Formula, Method, Remark, Formation energy [eV]
fourfold vacancy beside Al in polar HfO2 at Δμ(O) = −2 eV, "r2SCAN (Freysoldt)", Fermi level 2 eV below the conduction edge, 4.34